Simulation summary

When Rb3Co2F7 in I4/mmm is calculated with HSE, the calculated direct band gap is 5.13 eV.

When manganese bismuth telluride in R-3m is calculated with r2SCAN+rVV10, the m_e* in the ab plane is 0.31 m_e and the electron effective mass along [001] is 1.0 m_e.